DFT results

At the WC level, orthorhombic BAlPSb in I212121 (remark: doubtful: it includes the strain energy of another functional's geometry) shows an energy relative to the P-4m2 ordering of -32.09 meV per atom.
At the LDA level, orthorhombic AlZnCo2Rh2Ti2 in Imma (remark: doubtful: it includes the strain energy of another functional's geometry) shows an energy relative to the P-4m2 ordering of -13.36 meV per atom.
At the r2SCAN level, orthorhombic CdBaCs2As2 in Pccm shows an energy relative to the P-4m2 ordering of -8.135 meV per atom.
According to HSE06, tetragonal NiIr3Si2 in I-42d (remark: doubtful: it includes the strain energy of another functional's geometry) has an energy relative to the P-4m2 ordering of -5.098 meV per atom.
According to Stillinger-Weber (force field), orthorhombic Hg4SSe2Te in Pmm2 has an energy relative to the P-4m2 ordering of -0.416 meV per atom.
At the PET-OMat-S (machine-learned potential) level, rhombohedral Tl2SbBi in R3m shows an energy relative to the P-4m2 ordering of 1.223 meV per atom.
According to BEEF-vdW, tetragonal Ga2PdCo2IrMn2 in P4mm (remark: doubtful: it includes the strain energy of another functional's geometry) has an energy relative to the P-4m2 ordering of 55.94 meV per atom.
At the PBEsol level, cubic GaAgTe2 in F-43m shows an energy relative to the P-4m2 ordering of 64.96 meV per atom.